Simulation summary

uncovered (111) face of iridium, C atom (in CH3; bonded to 3 H, and to Ir of the surface) of the adsorbed product of the step GaMe3 → GaMe2* + Me*, at a coverage of 0.98/nm² by r²SCAN ΔSCF on r²SCAN+rVV10 geometries (remark: not checked against measurements; the product may have lower forms) => chemical shift ΔEb of the C 1s core level, vacuum-referenced by adding the adsorbate-free surface's work function, relative to C bound to 3 H and Ga in an isolated Ga(CH3)3 molecule -1.32 eV, initial-state part of the C 1s shift (relative to C bonded to 3 H and Ga in gaseous GaMe3, after adding the adsorbate-free surface's work function) 1.53 eV, final-state (screening) part of the C 1s shift (relative to C bonded to 3 H and Ga in gaseous GaMe3, after adding the adsorbate-free surface's work function) -2.85 eV